Calculated properties

According to r2SCAN+rVV10, a loss peak (mostly the umbrella of CH3 bonded to Si) in the infrared difference spectrum (after less before, reacting groups only, field normal to the surface, 20 cm-1 line width) of the step O-SiMe3* + SiCl4 → O-SiCl3* + SiMe3Cl (earlier: SiMe3(NMe2) binds at O-H and loses NMe2 as HNMe2) on α-cristobalite SiO2(101) with 4.9 single silanols per nm² (1.6 nm² cell) (remark: not checked against measurements; the product may have lower forms) has a per-cell reduction in infrared intensity IIR, from peak height as a single-line equivalent of 15 km/mol.